Within r²SCAN, tetragonal Sr4GeSiB4O14 in #81 is found to have an incompressibility of 139 GPa.